Simulation summary

crystal & space group & method & remark & hole mass (harmonic mean over directions) [m_e] \\
\hline
Sr$_2$Ca$_2$Pb$_2$P$_2$BiSb & Cm & PBEsol & doubtful: the gap is so narrow that the bands may be inverted & 0.633 \\